Computed values

| formula | symmetry | system | measured | theory | remark | result |
|---|---|---|---|---|---|---|
| Ag$_{2}$SnSe$_{2}$S | No. 36 | - | - | r2SCAN+rVV10 | - | flatness of the equilibrium shape 1.42; share of the equilibrium shape on its main form of face 39 %; mean surface energy of the equilibrium shape 0.354 J/m² |
| Fe$_{4}$Co$_{5}$ | No. 139 | (110)-oriented surface | - | RPBE | - | adsorption energy of whole H2O in RPBE -0.19 eV |
| Ac4Ir6O19 | I23 | - | - | r2SCAN | - | shear modulus 67 GPa; Young's modulus 175 GPa |
| TaIn31Sn16S16 | P2 | no spin | - | r2SCAN+rVV10 | - | density 5.26 g/cm³; cohesive energy 3.30 eV/atom; states at Fermi level 0.048 per eV per atom |
| In2AlAs3 | I-4m2 | - | - | HSE06 | - | calculated least direct gap 1.13 eV; calculated band gap with spin-orbit coupling 1.01 eV |
| V$_{5}$Mn$_{6}$Ga | No. 71 | j: 1.0, double counting: fixed, kelvin: 600 | - | r2SCAN+DMFT at 600 K with J = 1 eV and a fixed double counting | - | magnetic ions' share of the states at the poorer edge of the gap by DMFT, taken as 0 if there is no gap or a wide band sets it 0.00 % |
| Re$_{2}$N | No. 194 | - | - | r2SCAN | - | density 18.74 g/cm³; energy above competing phases 41 meV/atom; cohesive energy 6.68 eV/atom; states at Fermi level 0.33 per eV per atom |
| spinel CdSc$_{2}$S$_{4}$ | - | - | - | r2SCAN+rVV10 | - | volume 22 Å³/atom |
| ordered Ba$_{0.75}$Sr$_{0.25}$MoO$_{4}$ | No. 1 | (001)-oriented surface | - | r2SCAN | - | surface energy 0.5 J/m2 |
| ordered ZnGe$_{0.125}$Si$_{0.875}$Sb$_{2}$ | No. 82 | (213)-oriented surface | - | r2SCAN | may be polar | surface energy 0.7 J/m2 |
| Ce$_{2}$Co$_{12}$Ge$_{7}$ | No. 174 | - | - | r2SCAN | - | bulk modulus 143 GPa |
| indium(III) phosphide | - | - | band gap = 1.35 eV (cubic (-43m)), band gap = 1.41 eV, density = 4.79 g/cm³ (theoretical density) | HSE06+D3 | - | calculated least direct gap 1.59 eV; calculated band gap with spin-orbit coupling 1.56 eV; density 4.89 g/cm³; energy above competing phases -197 meV/atom |